Mg4RhGa3 (space group Pmm2) by DFT-r2SCAN => incompressibility 66 GPa
InWO4 (space group P2/c) by DFT-r2SCAN => incompressibility 144 GPa
K3SiTe3 (space group C2/m) by r²SCAN+rVV10 => incompressibility 18 GPa
ZrTi2Fe9 (space group R-3m) by DFT-r2SCAN => incompressibility 155 GPa
Rb3Ga2As2 (space group Immm) by DFT (LDA) => incompressibility 27 GPa
RaTa8O14 (space group Pbam) by DFT-r2SCAN => incompressibility 205 GPa
Ca2Al2Sn2O9 (space group Pbcn) by DFT-r2SCAN => incompressibility 133 GPa
GeV3O9 (space group Cc) by r²SCAN+U => incompressibility 51 GPa
Pd6AlSe2 (space group I4mm) by DFT-r2SCAN => incompressibility 119 GPa
rock-salt LaS (space group Fm-3m) by DFT-r2SCAN => incompressibility 85 GPa; vs measured: bulk modulus = 89 GPa
Cu6Zn2Ge (space group P-1) by DFT-PBEsol => incompressibility 143 GPa
Ge2Te3 (space group C2/m) by DFT-r2SCAN => incompressibility 9 GPa